{"compound": "hexagonal (wurtzite) ZnO(0001), hydroxylated with 5.6 bridging OH per nm²", "system": "reaction O-H* + SnCl4 → O-SnCl3* + HCl (first ligand exchange), 1.08 nm² cell", "method": "r²SCAN+rVV10", "remark": "other bonds change too; the polar slab has an unscreened field", "zero-point correction to the activation barrier (from an intermediate) [eV]": -0.13, "ZPE correction to the TS energy (relative to separated reactants) [eV]": -0.07, "ΔZPE_ads (pre-reaction state) [eV]": 0.05, "reaction zero-point energy change ΔZPE (infinitely separated reactants to infinitely separated products) [eV]": -0.10}
{"compound": "HfO4Zr", "space_group": "Pc, #7", "system": "aluminum–lanthanum defect pair (AlHf–LaZr), polar orthorhombic phase, Hf and Zr in alternate (001) planes, charge -1, spin 1/2, about C1 symmetry, nucleus: Zr with 7 O at 2.06 to 2.28 Å, 2.14 Å from the atom with the most spin", "method": "hybrid DFT (HSE06)", "remark": "this charge is never the stable one; the isotropic part lacks core polarization", "axial hyperfine parameter b of ⁹¹Zr (defined by A∥ = a + 2b) [MHz]": -0.36}
{"compound": "amorphous indium-gallium oxide (3:1 In:Ga)", "system": "Ga atom (bonded to 4 O; 3.09 Å from the defect) at an O vacancy (charge +2; the missing O was bonded to 3 In; nearest metals In at 2.5 Å, In at 2.6 Å, In at 2.9 Å, Ga at 3.1 Å and In at 3.2 Å)", "method": "LAK on r²SCAN geometries", "remark": "such values missed their lab check; a learned potential made the glass; includes a lasting rearrangement of the glass", "C_Q(⁷¹Ga) [MHz]": 25.4}
{"compound": "a shorted capacitor of polar (Pca21) Hf0.5Zr0.5O2 (001) between O-ended IrO2(100) electrodes", "system": "8 cation planes thick, ordered alloy, rutile IrO2 strained to fit the film, abrupt single-domain model, polarization counted from cubic fluorite, with 1/2 O removed and 1/2 F added for each outermost cation at its top interface", "method": "LDA on r²SCAN+rVV10 geometries", "remark": "not checked against measurements; an electrode reconstructed", "difference in average electron barrier height of the two interfaces (polarization up minus down) [eV]": 0.56, "excess energy of the P↑ state over the P↓ state [J/m²]": 0.32}
{"compound": "gaseous PH2Cl", "system": "name: chlorophosphine", "method": "binary-encounter-Bethe (BEB) theory on G0W0 levels//ωB97X-D3(BJ)", "remark": "not checked against measurements", "total EI cross section (12 eV) [Å²]": 0.282, "total EI cross section (15 eV) [Å²]": 1.29, "total EI cross section (20 eV) [Å²]": 3.32, "total EI cross section (30 eV) [Å²]": 5.96, "total EI cross section (50 eV) [Å²]": 7.78, "total EI cross section (70 eV) [Å²]": 7.95}
{"compound": "β-Si3N4(0001) surface with 6.0 OH groups and 6.0 NH groups per nm²", "system": "etch step (*N)2Si(OH)2 + H2O(g) → (*N)Si(OH)3 + *NH (H2O breaking the Si-N back bond; once the site has reacted with 1 H2O; the site also has a dative bond to *NH2), 1.50 nm² cell", "method": "HSE06-D3(BJ)//r²SCAN+rVV10", "remark": "not checked against measurements; includes the relief of any strain from the step before; other bonds change too; the surface is metastable, as it has a lower form", "energy of the product state with respect to the non-interacting reactants [eV]": -1.55}
{"compound": "baddeleyite-type HfO2", "system": "tin–copper defect pair (Sn(Hf)–Cu(i)), charge +2, spin 1/2, about C1 symmetry, nucleus: O with 1 Cu at 1.93 Å, 2 Hf at 2.14 to 2.22 Å and 1 Sn at 2.15 Å, 1.93 Å from the atom with the most spin", "method": "PBEsol on HSE06 geometries", "isotropic ¹⁷O HFCC [MHz]": -34.8, "axial component of the ¹⁷O hyperfine tensor, (A∥ − A_iso)/2 [MHz]": -17.9, "¹⁷O quadrupole coupling constant [MHz]": 3.74, "Voronoi spin population of the atom [electrons]": 0.107}
{"compound": "rutile O2Sn", "system": "gallium–antimony defect pair (GaSn–SbSn), charge +1, spin 1/2, about Cs symmetry", "method": "DD-PBE0 on HSE06 geometries", "sum of Ga atomic spin populations [electrons]": -0.01, "sum of O atomic spin populations [electrons]": 1.02, "sum of Sb atomic spin populations [electrons]": 0.00, "sum of Sn atomic spin populations [electrons]": -0.01}
{"compound": "bare In0.5Ga0.5As(110)", "system": "surface As atom (bonded to 2 Ga and In, and to O of the adsorbate; 0.5 Å below the adsorbate-free surface's top heavy atom) beside reacted H2O2 (split into OH (on As) and OH (on Ga)), coverage 0.69 per nm²", "method": "r²SCAN+rVV10", "remark": "the alloy is an ordered stand-in; other products may be lower", "d_min(As–Ga) [Å]": 2.49, "length of the longest arsenic–gallium bond [Å]": 2.50, "interatomic distance between bonded As and In atoms [Å]": 2.66, "substrate–adsorbate bond distance d(As–O) [Å]": 1.77}
{"compound": "wurtzite AlN", "system": "carbon–germanium defect pair (CN–GeAl), charge -1, spin 1/2, about Cs symmetry, nucleus: Al with 4 N at 1.86 to 1.92 Å, 3.15 Å from the atom with the most spin", "method": "hybrid DFT (HSE06)", "remark": "this charge is never the stable one; the isotropic part lacks core polarization", "smallest-magnitude principal component of A(²⁷Al) [MHz]": 12.9, "principal ²⁷Al hyperfine coupling of second-largest magnitude [MHz]": 13.0, "largest-magnitude principal component of A(²⁷Al) [MHz]": 18.1}
{"compound": "a Si dangling bond (backed by three Si) near the interface of Al2O3 on Si(001)", "system": "0.5 Å into the Si from interface 2, the lower (001) face of Si against Al2O3, total charge +1, reaction: Si-H → bare Si + H in a nearby bond", "method": "hybrid DFT (HSE06)", "remark": "one path at one site in one model; this method missed its lab check", "reverse reaction barrier [eV]": 0.70}
{"compound": "NbB2", "space_group": "P6/mmm", "system": "F migration by the interstitial mechanism, at the highest saddle for diffusion in three dimensions, F next to 2 B", "method": "DFT (r2SCAN)", "remark": "the real crystal is probably full of vacancies, unlike this ideal one", "shortest F-B interatomic distance [Å]": 1.48, "F offset from the nearest ideal B position [Å]": 0.97, "jump length of F [Å]": 1.69}
{"compound": "clean α-Al2O3(0001) surface", "system": "O atom (bonded to C, and to Al of the surface; O-C 1.17 Å, O-surface Al 2.05 Å; one of 2 alike) of intact adsorbed dicobalt hexacarbonyl tert-butylacetylene, coverage 0.73 per nm²", "method": "r²SCAN on r²SCAN+rVV10 geometries", "remark": "a bond of the surface opens", "O Bader charge (ground state) [e]": -1.26, "spread of initial-state O 1s binding-energy shifts over like sites (maximum minus minimum) [eV]": 0.08}
{"compound": "Al3Pd2", "space_group": "P-3m1, #164", "system": "freestanding 1.03-nm-thick (0001)-oriented thin film, 10 atomic layers, both faces Al-terminated and cut 1.02 Å above the next Pd layer", "method": "PBEsol on rescaled r²SCAN geometries", "remark": "this method missed its lab check on elements' work functions", "Φ [eV]": 4.17}
{"compound": "ScF3(100) at its fivefold site", "system": "ligand transfer F* + BCl3 → Cl* + BFCl2, which hands Cl to a top Sc atom (originally bonded to 5 F; already with 2 Cl in place of as many F), 1.62 nm² cell", "method": "ωB97M-V//r²SCAN+rVV10", "remark": "not checked against measurements", "binding energy of the reactant on the surface before reaction (negative if bound) [eV]": -1.31}
{"compound": "amorphous SiO2 with Si-CH3 at a density of 4.1 nm⁻²", "system": "one impact of a neutral 35 eV Ar atom, incident along the normal, aimed at a point 0.1 Å from the middle of the widest gap between the top atoms, on a line that passes 1.83 Å from O 1.7 Å below the top and 1.53 Å from O 2.5 Å below the top, slab at 0 K, depths below the host's highest atom, negative above it", "method": "r²SCAN molecular dynamics", "remark": "the total energy wasn't well conserved; one trajectory, not a mean; a learned potential made the glass", "kinetic energy of the projectile at t = 1 fs [eV]": 35.03, "kinetic energy of the projectile at t = 6 fs [eV]": 34.96, "kinetic energy of the projectile at t = 11 fs [eV]": 34.63, "kinetic energy of the projectile at t = 16 fs [eV]": 33.71, "kinetic energy of the projectile at t = 21.1 fs [eV]": 31.62, "kinetic energy of the projectile at t = 26.3 fs [eV]": 28.12}
{"compound": "(111) surface of β-PbF2", "system": "reaction Pb(py)2* + 2 F* → Pb vacancy + PbF2(py)2(g) (py = pyridine) at a top Pb atom (originally bonded to 7 F), 1.35 nm² cell", "method": "ωB97M-V//r²SCAN+rVV10", "remark": "not checked against measurements; a state may be metastable; crowded by its periodic images; the vacancy's form may be peculiar to r2SCAN+rVV10", "energy to desorb the etch product [eV]": 2.79}
{"compound": "gaseous BMe3(PMe3)", "system": "name: trimethyl(trimethylphosphine)boron", "method": "ωB97X-D3(BJ)", "B Hirshfeld charge [e]": -0.03, "q_Hirshfeld per Me ligand [e]": -0.14, "trimethylphosphine ligand Hirshfeld charge [e]": 0.44}
{"compound": "bare bixbyite Sc2O3(111) surface", "system": "reaction Sc(OCH3)* + CH3OH(g) → Sc(OCH3)2* + H* (on O) at a top Sc atom (originally bonded to 5 O), 1.67 nm² cell", "method": "rev-vdW-DF2//r²SCAN+rVV10", "remark": "not checked against measurements; a state may be metastable", "ΔE of ligand uptake [eV]": -1.24}
{"compound": "Ga–O scission in Ga2O3 by NH2OH(aq) (attacking atom: O, cluster model: Ga(OH)2(H2O)-OGa(OH)2(H2O))", "system": "3 further explicit waters, etchant at 1 mol/L, a path on which the metal first binds the new group", "method": "ωB97M-V/C-PCM//B3LYP-D4", "remark": "this method missed its lab check; includes the metal's uptake of water; the metal may hold too few waters; forms with a further bridge, which can be much lower, were left out", "ΔG at 25 °C from the separated reactants to the first transition state (Ga–O bond formation with hydrogen transfer) [kJ/mol]": -0.6, "Gibbs energy with respect to the infinitely separated reactants of the intermediate with the bond intact and a new group other than water coordinated to the metal at 25 °C [kJ/mol]": -23.7, "G_rel(TS2) at 25 °C (Ga–O bond rupture, isolated reactants = 0) [kJ/mol]": 3.3}
{"compound": "gas-phase ligand exchange YCp3 + AlH3 → YHCp2 + AlH2Cp", "method": "PW6B95-D3(BJ)//ωB97X-D3(BJ)", "remark": "not checked against measurements", "heat of reaction ΔH at 298 K [kJ/mol]": 99.7}
{"compound": "bare molybdenum (110) substrate", "system": "band of the bend of CH bonded to two C and two Mo (mixed with the C-C stretch of CH bonded to two C and two Mo; the 3rd highest in wavenumber of 7 such; 2 modes per cell) at the reacting site before the step C5H5* + H* → CpH (earlier: CpH dissociates at a bond to H), 1.1 nm² cell", "method": "rev-vdW-DF2", "remark": "such values missed their lab check in r2SCAN+rVV10", "intensity-weighted band center in the harmonic approximation [1/cm]": 1196}
{"compound": "hexagonal La2O3", "system": "iridium-for-lanthanum substitution (IrLa)", "method": "DD-RSH-CAM", "remark": "this charge state isn't settled", "minimum Ir–O interatomic distance in charge state +6 [Å]": 1.86, "Ir displacement from the ideal lattice site, charge state +6 [Å]": 0.54, "minimum Ir–O interatomic distance in charge state +5 [Å]": 1.89, "Ir displacement from the ideal lattice site, charge state +5 [Å]": 0.39, "minimum Ir–O interatomic distance in charge state +3 [Å]": 1.92, "Ir displacement from the ideal lattice site, charge state +3 [Å]": 0.26}
{"compound": "zinc-blende InP", "space_group": "F-43m", "system": "C on P's site next to C on P's site, charge +1, spin 1/2, about Cs symmetry, nucleus: C with 1 C at 1.26 Å and 1 In at 2.35 Å, part of the defect, 4.14 Å from the atom with the most spin", "method": "PBEsol on HSE06 geometries", "remark": "this charge is never the stable one", "isotropic ¹³C hyperfine coupling constant [MHz]": -2.33, "¹³C anisotropic hyperfine parameter b (A∥ = a + 2b) [MHz]": 0.11, "Voronoi spin population of the atom [electrons]": 0.001}